With PBEsol+D3(BJ), we obtain for the cesium beryllium bromide CsBeBr₃ (Cmc2₁) (remark: doubtful: it includes the strain energy of another functional's geometry) a formation energy of -1.63 eV/atom.

With PET-OMat-S (machine-learned potential), we obtain for the lithium barium zirconium selenide Li₂Ba₂ZrSe₅ (C2/m) a formation energy of -1.61 eV/atom.